Simulation summary

LDA predicts that CdMnTi$_2$C (P4/mmm, No. 123) has a calculated bandgap energy of 0.00 eV. SevenNet-0 (machine-learned potential) gives RhV$_3$Ti$_2$ (R$\bar{3}$m, No. 166) a Hill shear modulus of 32.20 GPa, a Hill-averaged Young's modulus of 90.51 GPa, an elastic constant C$_{11}$ of 190.2 GPa, an elastic constant C$_{12}$ of 130.1 GPa, an elastic constant C$_{13}$ of 137.7 GPa and an elastic constant C$_{33}$ of 267.2 GPa.